First-principles data

When a Si atom (bonded to 3 H and N; one of 2 alike) of intact adsorbed trisilylamine on clean (001) face of HfO<sub>2</sub> in the monoclinic phase (coverage 0.95 × 10¹⁴ cm⁻²) is calculated with HSE06 ΔSCF on r²SCAN+rVV10 geometries (remark: not checked against measurements; the surface is metastable, as it has a lower form; at best metastable, as a reacted form is lower; a bond of the surface opens), the Si 2p3/2 binding energy shift relative to Si bonded to 3 H and N in gas-phase SiH<sub>3</sub>(NSi<sub>2</sub>H<sub>6</sub>) is -0.52 eV.
When a Si atom (in C8H21N2Si; bonded to H and 2 N, and to O of the surface) of reacted SiH2(NEt2)2 (split into C8H21N2Si (on O) and H (on Mo)) on half-monolayer (2×1) phase of O in triply coordinated sites on Mo(110) (coverage 0.55 × 10¹⁴ cm⁻²) is calculated with r²SCAN ΔSCF on r²SCAN+rVV10 geometries (remark: not checked against measurements; other products may be lower), the core-level Si 2p3/2 binding-energy shift (relative to Si bonded to 2 H and 2 N in gaseous SiH2(NEt2)2, after adding the adsorbate-free surface's work function) is 0.22 eV, the initial-state part of the Si 2p3/2 shift (relative to Si bonded to 2 H and 2 N in gaseous SiH2(NEt2)2, after adding the adsorbate-free surface's work function) is 1.87 eV and the final-state (screening) part of the Si 2p3/2 shift (relative to Si bonded to 2 H and 2 N in gaseous SiH2(NEt2)2, after adding the adsorbate-free surface's work function) is -1.65 eV.
We ran r²SCAN ΔSCF on r²SCAN+rVV10 geometries on a Si atom (in C4H12NSi; bonded to 2 C and N, and to C of the surface) of reacted SiMe3(NMe2) (split into C4H12NSi (on C and Si) and CH3 (on Si)) on bare 4H-SiC(11-20) (coverage 0.93 per nm²) (remark: not checked against measurements; other products may be lower) and found that its Si 2p3/2 BE shift relative to gas-phase TMSDMA (Si bonded to N and 3 C) is 0.96 eV, its ΔE<sub>IS</sub>(Si 2p3/2) relative to Si bonded to N and 3 C in gaseous (dimethylamino)trimethylsilane is 2.66 eV and its silicon 2p3/2 shift, final-state (screening) part, relative to Si bonded to N and 3 C in gaseous dimethylaminotrimethylsilane is -1.70 eV.
We ran PBEsol ΔSCF on r²SCAN+rVV10 geometries on a Si atom (in CH3ClSi; bonded to C and Cl, and to O and Ru of the surface) of reacted SiMeCl3 (split into CH3ClSi (on O and Ru) and 2 × Cl (on Ru)) on Ru(0001) slab with an ordered (2×2) overlayer of O adatoms in threefold hcp positions (¼ monolayer) (coverage 0.99 × 10¹⁴ cm⁻²) (remark: not checked against measurements; other products may be lower) and found that its core-level Si 2p3/2 binding-energy shift (relative to Si bonded to C and 3 Cl in gaseous SiMeCl3, after adding the adsorbate-free surface's work function) is -3.36 eV.